Calculations on an O vacancy with added 2 H near the interface of SiO2 on Si(001) (model 2) (1.4 Å into the amorphous SiO2 from interface 1) with DFT-r2SCAN (remark: one site in one model; not checked against measurements) yield an energy required to remove 2 H as free atoms, with the charge staying at 0 of 5.20 eV, an energy released on binding 2 free H atoms, E<sub>F</sub> = E<sub>VBM</sub> of Si of 5.20 eV, an E<sub>b</sub> relative to 2 isolated H atoms (E<sub>b</sub> > 0 if bound), E<sub>F</sub> at midgap of Si of 5.20 eV and an energy to remove 2 H atoms to the free-atom limit, Fermi level at the bottom of the Si conduction band of 5.20 eV.
With transition-state theory on rev-vdW-DF2 with r2SCAN+rVV10's prefactor, we obtain for a single Zn adatom on Ge(100)-(2×1), with one H on each dimer atom (remark: the same calculation in r2SCAN+rVV10 missed its lab check on barriers) an adatom hop rate per path along the easy diffusion direction at 25 °C of 1.2e+11 s⁻¹.
Calculations on P<sub>C</sub>-F<sub>C</sub> in 4H-silicon carbide (4H polytype, charge +1, spin 1/2, on the quasi-cubic site of C and the quasi-cubic site of C, about C1 symmetry, nucleus: C with 4 Si at 1.86 to 1.90 Å, 1.86 Å from the atom with the most spin) with DFT-HSE06 yield an A<sub>iso</sub>(¹³C) of 38.5 MHz, a ¹³C anisotropic hyperfine parameter b (A∥ = a + 2b) of 4.73 MHz, a spin density integrated over the atom's Voronoi cell of 0.063 electrons, a local s-channel spin population (PAW-sphere projection) of 0.006 electrons and a net p-electron spin within the atom's projector augmented-wave sphere of 0.020 electrons.
Calculations on a HfSe<sub>2</sub>-supported SnSSe layer (Se-Sn-S upward) in AbC AcB registry (sites lettered from the bottom, anions in capitals, strained to a common lattice) with optB86b-vdW (remark: not checked against measurements) yield a potential step (top vacuum minus bottom vacuum) of -289.5 mV, an in-plane rigid-layer mode frequency of 15.3 cm⁻¹ and a rigid-layer compressional mode frequency of 28.8 cm⁻¹.
Calculations on Ag on Hf's site in HfZrO4 in Pc (polar orthorhombic phase, Hf and Zr in alternate (001) planes, charge -1, atom: O with 2 Zr at 2.06 to 2.17 Å, 1 Hf at 2.09 Å and 1 Ag at 2.58 Å, 2.6 Å from the defect) with PBEsol ΔSCF on r2SCAN geometries (remark: such values missed their lab check) yield a ΔE<sub>B</sub>(O 1s) relative to the same site in the perfect lattice of -0.78 eV and an O 1s BE shift referenced to the mean over O sites in the pristine host of -0.55 eV.
With ωB97M-V/SMD//B3LYP-D4, we obtain for transition state 1 of Si-N bond cleavage in Si(NH<sub>2</sub>)<sub>2</sub>(OH)-NH<sub>2</sub>, modelling silicon nitride, by HF with HCl in water (3 further explicit waters, etchant at 1 mol/L, its parts already together, associative path; at this point: Si-O forms) a Wiberg bond index (WBI) for the Si-N bond to the departing group of 0.57, an IAO charge on the central Si atom of 1.85 e, a q<sub>IAO</sub>(leaving N) of -0.80 e and a Si-O Wiberg bond order (forming bond) of 0.06.
With DFT-PBEsol, we obtain for Zr-vacancy-assisted migration of Zr-site Pt in rock-salt zirconium nitride (path: the lowest for long-range travel) (remark: not checked against measurements) an activation energy for migration of 3.24 eV, a migration volume (positive if pressure raises the barrier) of 3.5 Å³, a strain derivative of the migration barrier for biaxial strain in the (001) plane (tensile positive), minimum over orientations of -144 meV/%, a dE_m/dε for in-plane biaxial strain, (001) plane (ε > 0 in tension, max. over orientations) of -63 meV/%, a lowest (signed) strain coefficient of the migration energy among orientations, under uniaxial tension along [100] of -68 meV/% and an upper limit over orientations of the slope of hopping barrier versus tensile strain, uniaxial loading along [100] of 0 meV/%.
With optB88-vdW//rev-vdW-DF2, we obtain for the reaction Si2Cl6* → SiCl2SiCl3* + Cl* on Si-terminated IrSi(011) (axes b < a < c) precovered with 7.6 Cl per nm² (1.57 nm² cell) (remark: the same calculation in rev-vdW-DF2 missed its lab check on clean surfaces' barriers; the layer rearranges into a higher form than its reference, and a lower one may exist) an activation energy (E<sub>a</sub>) relative to the adsorbed reactant state of 2.61 eV, a transition-state energy relative to the gas-phase reactant of 2.00 eV and a ΔE<sub>a</sub>,app (covered − clean), with gas-phase reference states of 2.01 eV.